DFT results

With a mean-field microkinetic model on optB88-vdW//rev-vdW-DF2 (worse than guessing on published processes), we obtain for thermal ALD of CoSi₂ on Si-terminated CoSi₂(111) using Co(CO)₃(NO) and then SiH₃Cl (doses: 10 Pa for 2 s then 100 Pa for 10 s, with 5 s purges) (remark: this model missed its lab check; the model has no sink for the precursor's carbon, so any that stays limits growth; saturation is unsure, as dense layers rebuild the surface; no growth of CoSi2, with solid Si3N4 favoured; that may be false, as this functional puts deposition too far uphill) a net growth per cycle of cobalt at a deposition temperature of 200 °C of 0.00 atoms/nm², a net growth per cycle of silicon at a deposition temperature of 200 °C of 0.00 atoms/nm², a net growth per cycle of cobalt at a deposition temperature of 400 °C of 0.00 atoms/nm² and a net growth per cycle of silicon at a deposition temperature of 400 °C of 0.00 atoms/nm².

Calculations on the CoCp(CO)2/Si₃H₈ thermal ALD process for CoSi on Co/Si-terminated CoSi(100) (doses: 10 Pa for 2 s then 100 Pa for 10 s, with 5 s purges) with a mean-field microkinetic model on RPBE//rev-vdW-DF2 (worse than guessing on published processes) (remark: this model missed its lab check; growth from the precursor alone may be false; the model has no sink for the precursor's carbon, so any that stays limits growth; no growth of CoSi, with solid C favoured; that may be false, as this functional puts deposition too far uphill; not yet steady) yield a net growth per cycle of cobalt at a deposition temperature of 100 °C of 0.00 atoms/nm² and a net growth per cycle of silicon at a deposition temperature of 100 °C of 0.0063 atoms/nm².